compound & space group & theory & remark & excess enthalpy over a mechanical mixture of F$\bar{4}$3m HfAuAgZn and F$\bar{4}$3m ZrAuAgZn [meV per atom] \\
\hline
Zn$_{3}$Ag$_{3}$Au$_{3}$ZrHf$_{2}$ & Imm2 & DFT (LDA) & doubtful: it includes the strain energy of another functional's geometry & -1.027 \\